DD-r2SCAN gives the Cl_{Si} defect in diamond cubic Si (No. 227) (ground-state configuration in each charge state) (remark: the spin is unsure) a relaxation volume (charge +1, Fermi level at the valence band top) of 11.0 Å³, a relaxation volume (charge +1, Fermi level at the conduction band bottom) of 8.2 Å³, a slope of the formation energy with tensile biaxial strain in the (001) plane (charge +1, Fermi level at the valence band top, minimum over orientations) of -114 meV/%, a slope of the formation energy with tensile biaxial strain in the (001) plane (charge +1, Fermi level at the valence band top, maximum over orientations) of -29 meV/%, a slope of the formation energy with tensile strain under uniaxial stress along [110] (charge +1, Fermi level at the valence band top, minimum over orientations) of -53 meV/% and a slope of the formation energy with tensile strain under uniaxial stress along [110] (charge +1, Fermi level at the valence band top, maximum over orientations) of 12 meV/%.